First-principles data

* ZrRuSi2 (R-3m): r2SCAN meta-GGA density 6.566 g/cm³, mean distance to the nearest neighbour 2.506 Å, lattice constant a 4.000 Å, lattice constant c 13.60 Å, mean distance from the Ru site to its 6 nearest neighbours 2.405 Å
* PdCd (Pmma): DFT (PBEsol) density 11.00 g/cm³, mean distance to the nearest neighbour 2.777 Å, lattice constant a 4.676 Å, lattice constant b 3.013 Å, lattice constant c 4.690 Å, mean distance from the Cd site to its 12 nearest neighbours 2.894 Å
* BaS2 (I4/mcm): r2SCAN meta-GGA density 4.027 g/cm³, mean distance to the nearest neighbour 2.494 Å, lattice constant a 6.363 Å, lattice constant c 8.208 Å, mean distance from the Ba site to its 8 nearest neighbours 3.272 Å; vs experiment: BaS2 (YbS2 type, C2/c): density = 3.84 g/cm³ (single crystal, X-ray density, X-ray diffraction)
* NaGeN (P63mc): r2SCAN meta-GGA density 4.306 g/cm³, mean distance to the nearest neighbour 2.150 Å, lattice constant a 3.072 Å, lattice constant c 10.35 Å, mean distance from the N site to its 3 nearest neighbours 1.999 Å
* PbSi6C2Ge5 (R3m): r2SCAN meta-GGA density 4.686 g/cm³, mean distance to the nearest neighbour 2.210 Å, lattice constant a 3.793 Å, lattice constant c 65.09 Å, mean distance from the Pb site to its 3 nearest neighbours 2.339 Å
* ordered In1.5Al0.5Te3 (Cm): r2SCAN+D3(BJ) density 5.776 g/cm³, mean distance to the nearest neighbour 2.766 Å, lattice constant a 7.412 Å, lattice constant b 4.228 Å, lattice constant c 21.02 Å, β of the conventional cell 97.11 °
* SrBi2Se6 (P-31m): r2SCAN meta-GGA density 5.692 g/cm³, mean distance to the nearest neighbour 2.735 Å, lattice constant a 7.484 Å, lattice constant c 5.890 Å, mean distance from the Se site to its 2 nearest neighbours 2.768 Å
* Au2HgGeS2Te2 (Fmm2): r2SCAN meta-GGA density 7.547 g/cm³, mean distance to the nearest neighbour 2.459 Å, lattice constant b 8.749 Å, lattice constant c 11.71 Å, mean distance from the Au site to its 4 nearest neighbours 2.626 Å